We ran transition-state theory on r2SCAN on r2SCAN+rVV10 geometries on one CH4 molecule in organosilicate glass (SiCOH) with one methyl group to each Si (modelled as Si22C22O33H66) (remark: not checked against measurements; the glass is a bond-switching model; uncertain by an order of magnitude or more; a real film may be far more permeable; in some cells what the saddle joins is unconfirmed, or the top is approximate, as no saddle converged, or the gas only turns or shifts at the saddle, or a lower path may be missing, or one of the path's saddles is unconfirmed, so the barrier may be too low) and found that its log10 of the permeability in mol/(m s Pa) (dilute gas, 25 °C, median over 5 cells) is -24.1, its log10 of the permeability in mol/(m s Pa) (dilute gas, 200 °C, median over 5 cells) is -20.4 and its log10 of the permeability in mol/(m s Pa) (dilute gas, 400 °C, median over 5 cells) is -18.5.
We ran LAK + Boltzmann transport with a constant mean free path on the strontium iridium phosphide SrIrP in No. 198 (structure optimized with r2SCAN) (remark: the same calculation in r2SCAN missed its lab check) and found that its ordinary weak-field Hall coefficient at 295 K (negative if electron-like) is 9.68 ×10⁻¹⁰ m³/C.
We ran r2SCAN+rVV10//rev-vdW-DF2 on the reaction SiHN(C(CH3)(NCH3))(CH3)* → SiN(C(CH3)(NCH3))(CH3)* + H* on Si-terminated MnP-type RhSi(011) (axes b < a < c) (remark: the same calculation in rev-vdW-DF2 missed its lab check) and found that its activation barrier from the adsorbed reactant is 0.41 eV.
When an isolated pair of neutral Ne and W atoms (lowest electronic state found, head-on collision, by centre-of-mass energy) is calculated with scalar-relativistic Hartree-Fock (remark: not checked against measurements; lacks spin-orbit coupling, which matters here), the distance of closest approach (at 1 eV) is 2.218 Å, the distance of closest approach (at 3 eV) is 1.853 Å, the distance of closest approach (at 10 eV) is 1.508 Å, the distance of closest approach (at 30 eV) is 1.246 Å, the distance of closest approach (at 100 eV) is 0.950 Å and the distance of closest approach (at 300 eV) is 0.720 Å.
We ran r²SCAN on a dangling orbital on arsenic back-bonded to one In and two Ga atoms close to where Al$_{2}$O$_{3}$ meets the In$_{0.5}$Ga$_{0.5}$As(110) surface (0.6 Å below interface 1 on the In$_{0.5}$Ga$_{0.5}$As side, top Al$_{2}$O$_{3}$/In$_{0.5}$Ga$_{0.5}$As(110) interface) (remark: one site in one model; shallow levels aren't counted; the defect moves or rebonds away from this site) and found that its stable charge across the gap of In0.5Ga0.5As is -1 e.
We ran HSE06 (relaxed in HSE06) on N_O in amorphous In-Ga-Zn-O (In:Ga:Zn = 2:2:1) (O site, original bond lengths 1.86 Å (Ga), 2.09 Å (In), 2.23 Å (In), Fermi energy at the CBM, relative to ½N$_{2}$ and ½O$_{2}$) (remark: a learned potential made the glass; not checked against measurements, and a related check on crystals missed; one site in one model; includes a lasting rearrangement of the glass) and found that its formation energy (charge +1) is 5.62 eV.
We ran B3LYP-D4/C-PCM on the aqueous cleavage of the Al-O bond of AlF2(H2O)-OAl(OH)2(H2O) (a cluster model of Al2O3) by HF2⁻ (3 further explicit waters, etchant at 1 mol/L, a path on which the metal first binds the new group) (remark: this method missed its lab check; the metal has fewer neighbors than in many solids, so may react far more easily than its film; the metal may hold too few waters; ωB97M-V's barriers on metals are below measured ones; forms with a further bridge, which can be much lower, were left out) and found that its Gibbs energy rise at 25 °C (between the two points that set ωB97M-V's barrier) is 27.8 kJ/mol.
We ran PBE0-D3(BJ)//ωB97X-D3(BJ) on the gas-phase abstraction Co(tmeda)Cl2 + H → Co(CH3N(CH3)CH2CHN(CH3)CH3)Cl2 + H2 (tmeda: tetramethylethylenediamine) (remark: the same calculation in ωB97M-V missed its lab check on activation energies; spin-contaminated; part of the path wasn't followed, so the barrier may be higher) and found that its activation enthalpy at 298 K (from separated reactants, triplet path) is 17.0 kJ/mol.